Calculated properties

In2PSb [P3m1], at a pressure of 3 GPa by DFT-PBE => density of states within about 0.2 eV of the Fermi level 0.037 states/eV per atom
Ti4VCrC4 [C2/m], under biaxial strain of -3.6% in the (001) plane by DFT-r2SCAN => density of states within about 0.2 eV of the Fermi level 0.466 states/eV per atom
Cu2Co3 [P-3m1], cell parameters taken from Cu2Al3 by DFT-PBE => density of states within about 0.2 eV of the Fermi level 1.506 states/eV per atom, spin polarisation near the Fermi level -77.86 %, largest spin moment on one atom 1.875 μB, Drude plasma energy (mean over directions) 4.931 eV, Drude plasma energy (in the basal plane) 4.956 eV, Drude plasma energy (along c) 4.881 eV
Nb3W2Mo [P3m1], +1.6% uniaxial strain along [11-20] by WC => density of states within about 0.2 eV of the Fermi level 0.654 states/eV per atom
Hf2ZrCP [R3m] by DFT-r2SCAN => density of states within about 0.2 eV of the Fermi level 0.741 states/eV per atom
L10 FeNi [P4/mmm], +2% biaxial strain in the (001) plane by DFT-r2SCAN => density of states within about 0.2 eV of the Fermi level 0.624 states/eV per atom, mean Fermi velocity 4.888 10⁵ m/s, spin polarisation near the Fermi level -55.02 %, largest spin moment on one atom 2.898 μB; vs expt.: unstrained Fe0.5Ni0.5 (alloy, Fm-3m): ordered moment 2.54 μB (single crystal, for Fe, 300 K, disordered, neutron scattering)
Mg2PbP2 [P-4m2] by rSCAN => density of states within about 0.2 eV of the Fermi level 0.339 states/eV per atom
L12 Ni3Pd by DFT-PBE => density of states within about 0.2 eV of the Fermi level 1.671 states/eV per atom, spin polarisation near the Fermi level -80.93 %, shear modulus (Hill average) 82.27 GPa, Young's modulus (Hill average) 215.0 GPa, elastic constant C11 255.7 GPa, elastic constant C12 150.2 GPa
tantalum disulphide, two-dimensional structure, isotropic in-plane strain of -1.2% by WC+SOC => density of states within about 0.2 eV of the Fermi level 0.686 states/eV per atom
HfSeTe [P-6m2], cell parameters taken from MoSeTe by PBE+D3(BJ) => density of states within about 0.2 eV of the Fermi level 0.673 states/eV per atom
NbS2 [R-3m] by GFN1-xTB (tight binding) => density of states within about 0.2 eV of the Fermi level 1.081 states/eV per atom, mean Fermi velocity 1.959 10⁵ m/s
PdCo3 [Fm-3m] by DFT-PBEsol => density of states within about 0.2 eV of the Fermi level 1.099 states/eV per atom, mean Fermi velocity 2.684 10⁵ m/s, largest spin moment on one atom 1.948 μB